Q: What does PBE0-D3(BJ) on r²SCAN+rVV10 geometries give for the reaction B-N + H2S → B-SH + H-N of one molecule with one B-N bond in sp²-bonded amorphous BN (one scissile bond of 1.48 Å chosen for a low-energy transition state and product, 3 N around the attacked B, 3 B around the leaving N at 102° and 143° to the scissile bond) (remark: the glass is a bond-switching model; the highest of 2 saddles)?
A: The theoretical zone-center band gap of the transition-state supercell is 4.32 eV.

Task: estimate the r²SCAN+rVV10 result for the reaction Ta-O + H2S → Ta-SH + H-O of one molecule with one Ta-O bond in glassy Ta2O5 (one bond chosen for a low-lying TS, d(Ta–O) = 2.01 Å, ∠Ta–O–Ta = 100° and 141° from this bond, 5 O on the attacked Ta, 3 Ta on the leaving O) (remark: a learned potential made the glass).
Answer: theoretical band gap at Γ of the host cell before the molecule is added 3.70 eV and theoretical zone-center band gap of the supercell with the intact molecule next to the reaction site 3.07 eV

Q: What does r²SCAN+rVV10 give for the reaction As-Se + HCl → As-Cl + H-Se of one molecule with one As-Se bond in amorphous As2Se3 (at one 2.4 Å bond picked as typical, with the attacked As bonded to 3 Se, and the leaving Se to 1 Se and 1 As at an angle of 97° to the bond) (remark: a learned potential made the glass)?
A: The theoretical band gap at Γ of the host cell before the molecule is added is 1.53 eV, the theoretical zone-center band gap of the supercell with the intact molecule next to the reaction site is 1.48 eV and the theoretical zone-center band gap of the reacted supercell is 1.50 eV.

Task: estimate the PBE0-D3(BJ) on r²SCAN+rVV10 geometries result for the reaction La-O + HCl → La-Cl + H-O of one molecule with one La-O bond in glassy LaAlO3 (2.6 Å bond (low-product choice), La attacked with 7 O neighbours, leaving O with 4 La neighbours at 97°, 113° and 126° to the bond) (remark: a learned potential made the glass; the molecule falls apart with no barrier).
Answer: theoretical zone-center band gap of the reacted supercell 6.23 eV

Q: What does PBE0-D3(BJ) on r²SCAN+rVV10 geometries give for the reaction Si-H + HBr → Si-Br + H2 of one molecule with one Si-H bond in hydrogenated amorphous silicon carbonitride (SiCN:H) with 21% H (modelled as Si46N32C26H28) (at one 1.49 Å bond picked for a low transition state, with the attacked Si bonded to H at 1.49, N at 1.81, C at 1.94 and C at 2.13 Å, and the leaving H to 1 Si) (remark: the glass is a bond-switching model; this glass's gap and easiest reactions may be those of defects; the highest of 2 saddles)?
A: The theoretical zone-center band gap of the transition-state supercell is 2.22 eV.

Task: estimate the PBE0-D3(BJ) on r²SCAN+rVV10 geometries result for the reaction S-S + NH3 → S-NH2 + H-S of one molecule with one S-S bond in amorphous GeS2 (at one 2.06 Å bond picked as typical, with the attacked S bonded to 2 S, and the leaving S to 1 S and 1 Ge at an angle of 96° to the bond) (remark: a learned potential made the glass).
Answer: theoretical band gap at Γ of the host cell before the molecule is added 3.29 eV, theoretical zone-center band gap of the supercell with the intact molecule next to the reaction site 3.17 eV, theoretical zone-center band gap of the transition-state supercell 3.25 eV and theoretical zone-center band gap of the reacted supercell 3.28 eV

Q: What does PBE0-D3(BJ) on r²SCAN+rVV10 geometries give for the reaction Si-O + CH3OH → Si-OCH3 + H-O of one molecule with one Si-O bond in amorphous La2Si2O7 (at one 1.64 Å bond picked as typical, with the attacked Si bonded to 4 O, and the leaving O to 1 Si and 2 La at angles of 95° and 118° to the bond) (remark: a learned potential made the glass; the molecule splits at another bond first)?
A: The theoretical zone-center band gap of the reacted supercell is 6.88 eV.

Task: estimate the PBE0-D3(BJ) on r²SCAN+rVV10 geometries result for the reaction Sn-O + H2 → Sn-H + H-O of one molecule with one Sn-O bond in glassy ZnSnO3 (one typical reaction site, bond length 2.18 Å, first shell of the attacked Sn: 6 O, of the leaving O: 1 Zn and 2 Sn at 96° and 118° to the bond) (remark: a learned potential made the glass; reducing the cations instead may be far more favourable; the molecule falls apart with no barrier).
Answer: theoretical zone-center band gap of the reacted supercell 3.04 eV